First-principles data

HSE06 run on rhombohedral Ba2 La1 O6 Ta1 in R-3 finished: calculated band gap Eg = 5.17 eV